Calculated properties

Task: estimate the DFT-r2SCAN result for interstitial sulfur (S(i)) in Ti (space group P63/mmc) (most stable position, S coordination: 6 Ti).
Answer: S LVM energy (lowest of 3 modes, fixed host) 47 meV, S vibrational energy ħω (middle of three modes, frozen host lattice) 47 meV and ħω_max of the three S modes (fixed host) 52 meV

Q: What does DFT-r2SCAN give for interstitial sulfur (S(i)) in Mo2C (space group Pbcn) (another low-energy configuration, substitutional S on the C sublattice with the ejected C left off-lattice, S with 6 Mo and 1 C neighbors and 0.47 Å from the closest C site of the perfect crystal)?
A: The S LVM energy (lowest of 3 modes, fixed host) is 37 meV, the S vibrational energy ħω (middle of three modes, frozen host lattice) is 54 meV and the ħω_max of the three S modes (fixed host) is 57 meV.